DFT results

a 5-atom Ag cluster on bare rutile TiO2(110), unreacted with the surface by DFT (PBEsol) (remark: the same calculation in r2SCAN+rVV10 missed its lab check; the heaped form may be barely stable, or a saddle; depends on the slab's thickness) → energy of the heaped or upright form less the flat-lying form 0.44 eV
Zn_3 adsorbed on TMS-functionalized α-cristobalite SiO2(101) (2.4 O-TMS and 2.4 OH groups per nm²), no reaction with the surface by DFT (PBEsol) (remark: the same calculation in r2SCAN+rVV10 missed its lab check; may include a change of the surface itself; an atom lies within the surface; the flat form isn't level) → energy of the heaped or upright form less the flat-lying form -0.18 eV
cluster of 6 Pt atoms on the bare RuO2(110) surface, no reaction with the surface by RPBE (remark: the same calculation in r2SCAN+rVV10 missed its lab check; the slab's magnetism may be an artefact) → energy of the heaped or upright form less the flat-lying form -0.39 eV
a 3-atom Pd cluster on hydroxylated monoclinic HfO2(-111), with 2.3 terminal OH and 2.3 bridging OH per nm², unreacted with the surface by DFT (PBEsol) (remark: the same calculation in r2SCAN+rVV10 missed its lab check) → energy of the heaped or upright form less the flat-lying form -0.05 eV
Nb_2 on clean α-Al2O3(0001), no reaction with the surface by DFT (PBEsol) (remark: the same calculation in r2SCAN+rVV10 missed its lab check) → energy of the heaped or upright form less the flat-lying form 0.48 eV
a 6-atom Bi cluster on monolayer 1T-PtSe2, unreacted with the surface by HSE06+D3(BJ)//r2SCAN+rVV10 (remark: the same calculation in r2SCAN+rVV10 missed its lab check) → energy of the heaped or upright form less the flat-lying form -1.77 eV
3-atom Sb cluster on the Pt(111) surface, no reaction with the surface by r2SCAN+rVV10 (remark: this method missed its lab check; a larger cell may hold a lower, longer shape; the program warned about an electronic state) → energy of the heaped or upright form less the flat-lying form 3.07 eV
a 6-atom Fe cluster on bare MgO(100), unreacted with the surface by DFT (PBEsol) (remark: the same calculation in r2SCAN+rVV10 missed its lab check; the flat form isn't level) → energy of the heaped or upright form less the flat-lying form -1.89 eV
Fe_4 on NH-terminated TiN(111), NH filling every site of the next N layer, no reaction with the surface by r2SCAN+rVV10 (remark: this method missed its lab check; rests on an intact structure that is metastable against reacting with the surface; its magnetic state differs between methods; an idealized termination) → energy of the heaped or upright form less the flat-lying form -0.60 eV
4-atom Mg cluster on the Co(0001) surface, no reaction with the surface by RPBE (remark: the same calculation in r2SCAN+rVV10 missed its lab check; a larger cell may hold a lower, longer shape) → energy of the heaped or upright form less the flat-lying form 0.97 eV
a 6-atom Zn cluster on monolayer 1T-SnS2, unreacted with the surface by rev-vdW-DF2 (remark: the same calculation in r2SCAN+rVV10 missed its lab check; the flat form isn't level) → energy of the heaped or upright form less the flat-lying form -0.01 eV